Computed values

## (101)-oriented alpha-cristobalite SiO2 with 4.9 Q3 Si-OH surface sites per nm², band of the Si-O stretch of OH bonded to Si (the higher in wavenumber of 2 such; one mode per cell) at the reacting site after the step Zn-O-H* + Hf(NMe2)4 → Zn-O-Hf(NMe2)3* + HNMe2 (earlier: ZnMe2 binds at O-H and loses Me as CH4, then H2O replaces the grafted group's Me with OH, releasing CH4), computational cell 1.6 nm² in area
r2SCAN+rVV10 results
remark: not checked against measurements; the product may have lower forms
IR intensity per cell with the field normal to the surface: 76 km/mol